1. trigonal KNaGe$_2$As$_2$ (11$\bar{2}$0) surface (space group P3m1, No. 156), 7.6 Å thick: HSE06 surface energy γ 0.5 J/m²